formula, space group, case, theory, remark, result
HfZrO4, P21, "Cd on Hf's site, an ordered alloy", r²SCAN, this charge state isn't settled, "d_NN(Cd–O) at q = +1 2.11 Å; distance of the Cd atom from the lattice site, charge +1 0.07 Å"
MgAl2O4 spinel, Fd-3m, Cd on Mg's site, DD-RSH-CAM, -, "d_NN(Cd–O) at q = +1 2.04 Å; distance of the Cd atom from the lattice site, charge +1 0.12 Å; d_NN(Cd–O) at q = 0 2.07 Å; distance of the Cd atom from the lattice site, charge 0 0.00 Å; d_NN(Cd–O) at q = -1 2.14 Å; distance of the Cd atom from the lattice site, charge -1 0.01 Å"
macedonite (PbTiO₃), -, Cd substitutional on Ti (Cd_Ti), r²SCAN, -, "d_NN(Cd–O) at q = 0 2.16 Å; distance of the Cd atom from the lattice site, charge 0 0.15 Å"